r2SCAN+rVV10, from the optical spectrum predicts that AgSrI [#164] has a plasma energy of the free electrons of 2.60 eV. DFT-PBEsol predicts that AuTh2 [#140] has a resistivity at 300 K of 56 μΩ cm.